OH-terminated α-cristobalite SiO2(101) with 4.9 single Si-OH groups per nm², band of the Si-O stretch of OH bonded to Si (mixed with the bend of OH bonded to Si; motion of the slab's own bonds; the higher in wavenumber of 2 such; one mode per cell) at the reacting site before the step O-HfCl2(OH)* + H2O → O-HfCl(OH)2* + HCl (earlier: HfCl4 binds at O-H and loses Cl as HCl, then H2O replaces the grafted group's Cl with OH, releasing HCl), simulation cell of 1.6 nm² by rev-vdW-DF2 (remark: such values missed their lab check in r2SCAN+rVV10) => harmonic frequency 977 1/cm